crystal	case	functional	remark	result
aqueous cleavage of the Si-Ge bond of Si(OSiH3)2(GeH3)-GeH3 (a cluster model of SiGe under its native oxide) by HF	with 3 extra explicit water molecules and 1 M etchant, via an associative route	ωB97M-V/C-PCM//B3LYP-D4	this method missed its lab check; in ωB97M-V/SMD it lies below a neighboring minimum, so is no barrier from that side	Gibbs free energy of TS3 (H transfer) relative to the separated reactants at 25 °C 39.8 kJ/mol
aqueous cleavage of the Si-N bond of Si(NH2)2F-NHSiH3 (a cluster model of silicon nitride) by NH2OH (by its O)	with 3 extra explicit water molecules and 1 M etchant, via an associative route	ωB97M-V/C-PCM//B3LYP-D4	this method missed its lab check; in ωB97M-V/SMD it lies below a neighboring minimum, so is no barrier from that side	Gibbs free energy of TS3 (H transfer) relative to the separated reactants at 25 °C 36.9 kJ/mol; ΔG‡ of TS4 (H transfer) measured from the separated reactants at 25 °C 19.2 kJ/mol; Gibbs energy of the sixth transition state relative to the separated reactants (H transfer, 25 °C) 21.1 kJ/mol; Gibbs energy of the seventh transition state relative to the separated reactants (H transfer, 25 °C) 27.7 kJ/mol
scission by HF(aq) with HCl(aq) of the Si–N bond in the Si(NH<sub>2</sub>)<sub>2</sub>(OH)-NHSiH<sub>3</sub> cluster model of SiN_x	reactants plus 3 explicit H2O, preformed etchant complex conc. 1 M, associative mechanism	PBE0-D3(BJ)/SMD//B3LYP-D4	this method missed its lab check; in ωB97M-V/SMD it lies below a neighboring minimum, so is no barrier from that side	Gibbs free energy of TS3 (H transfer) relative to the separated reactants at 25 °C -73.4 kJ/mol
aqueous cleavage of the Zn-O bond of Zn(OH)(H2O)2-OIn(OH)2(H2O) (a cluster model of an oxide of In, Ga, Zn or Sn, such as IGZO or ITO) by oxalic acid	3 additional explicit H₂O, etchant at 1 mol L⁻¹, path starting with binding of the new group at the metal center	ωB97M-V/SMD//B3LYP-D4	this method missed its lab check; no saddle was found, so a constrained structure stands in for it; includes the metal's uptake of water; the metal may hold too few waters; forms with a further bridge, which can be much lower, were left out	G(TS3, Zn-O breaking) − ΣG(isolated reactants) at 25 °C -58.3 kJ/mol
the aqueous cleavage of the Sn-O bond of Sn(OH)3-OSn(OH)2CH3 (a cluster model of a tin-oxo resist) by HF	3 further explicit waters, etchant at 1 mol/L, a path on which the metal first binds the new group	ωB97M-V/SMD//B3LYP-D4	this method missed its lab check; in ωB97M-V/SMD it lies below a neighboring minimum, so is no barrier from that side; includes the metal's uptake of water; the metal may hold too few waters; forms with a further bridge, which can be much lower, were left out	G(TS3, Sn-O breaking) − ΣG(isolated reactants) at 25 °C -38.3 kJ/mol
Si-N bond breaking by aqueous N(CH<sub>3</sub>)<sub>4</sub>⁺/OH⁻ etchant in the Si nitride model cluster Si(NH<sub>2</sub>)<sub>3</sub>-NHSiH<sub>3</sub>	reactants plus 3 explicit H2O, preformed etchant complex conc. 1 M, associative mechanism	ωB97M-V/SMD//B3LYP-D4	this method missed its lab check; in ωB97M-V/SMD it lies below a neighboring minimum, so is no barrier from that side	Gibbs free energy of TS3 (H transfer) relative to the separated reactants at 25 °C 62.5 kJ/mol; ΔG‡ of TS4 (H transfer) measured from the separated reactants at 25 °C 60.9 kJ/mol
aqueous Si(OH)<sub>3</sub>-NHCH<sub>3</sub> + OH⁻ reaction (Si–N cleavage, SiCN cluster model)	with 3 extra explicit water molecules and 1 M etchant, via an associative route	r2SCAN-D4/SMD//B3LYP-D4	this method missed its lab check; in ωB97M-V/SMD it lies below a neighboring minimum, so is no barrier from that side	Gibbs free energy of TS3 (H transfer) relative to the separated reactants at 25 °C -11.0 kJ/mol
the aqueous cleavage of the Ta-N bond of TaO(OH)2-NHTaO(OH)2 (a cluster model of the oxidised surface of a nitride of Ta) by H2O2 (keeping its O-O bond)	3 further explicit waters, etchant at 1 mol/L, a path on which the metal first binds the new group	ωB97M-V/SMD//B3LYP-D4	this method missed its lab check; no saddle was found, so a constrained structure stands in for it; includes the metal's uptake of water; the metal may hold too few waters; forms with a further bridge, which can be much lower, were left out	G(TS3, Ta-N breaking) − ΣG(isolated reactants) at 25 °C -61.4 kJ/mol